With HISS, we obtain for BiKF6 (R-3) an electron effective mass of 1.11 m_e.

With DFT (r2SCAN), we obtain for CoZrLiSi (F-43m) an electron effective mass of 1.86 m_e.

Calculations on SrSiCl6 (Fm-3m) (lattice fixed to that of BaSiCl6) with DFT (r2SCAN) yield an electron effective mass of 0.51 m_e.

Calculations on Li2MnSiSe4 (I-42m) (+1.5% biaxial strain in the (001) plane) with DFT (r2SCAN) yield an electron effective mass of 1.50 m_e.

With DFT (r2SCAN), we obtain for SnInCuTe4 (I-4) (remark: doubtful) an electron effective mass of 0.10 m_e.

With DFT (r2SCAN), we obtain for Al4BAs3Sb2 (Cm) an electron effective mass of 0.29 m_e.

Calculations on K5HCl4 (R-3m) with DFT-PBEsol yield an electron effective mass of 0.46 m_e.

Calculations on Zn4Mg4Se7Te (P3m1) with MS-PBEl yield an electron effective mass of 0.17 m_e.

With DFT (r2SCAN), we obtain for scheelite-type MoCaO4 (I41/a) an electron effective mass of 2.72 m_e.

With r²SCAN+D3(BJ), we obtain for C2H6N4O2 (P21/c) (remark: doubtful) an electron effective mass of 1.77 m_e.

Calculations on BeCdHgSe3 (P3m1) with DFT (r2SCAN) yield an electron effective mass of 0.09 m_e.

Calculations on MgCa2O3 (P-3m1) with DFT-PBEsol yield an electron effective mass of 0.66 m_e.

Calculations on W2ZrSe8 (P-3m1) with rVV10 (remark: doubtful) yield an electron effective mass of 0.64 m_e.

With LDA (VWN), we obtain for Kr (P63/mmc) an electron effective mass of 0.52 m_e. Experimentally, Kr (solid, Fm-3m) has an electron mass of 0.5 m_e (from Wannier series of methyl iodide impurity, impurity absorption spectra).

With hybrid DFT (HSE06), we obtain for GaAgS2 (P3m1) ([11-20] axis strained uniaxially by -1.5%) (remark: doubtful: the cells may differ in a second way, such as a distortion that only some of them made, so their differences needn't come from the stated change) an electron effective mass of 0.16 m_e.

With DFT (r2SCAN), we obtain for CdAgPS4 (I-4) an electron effective mass of 0.29 m_e.